Compound  Space group  Functional  Density ρ [g/cm^3]  Signed distance to the hull of all other phases (positive above) [meV atom⁻¹]  Cohesive energy (E_coh) [eV atom⁻¹]
rhombohedral NaSb2Si2O6N  R32  r2SCAN  3.96  142  5.04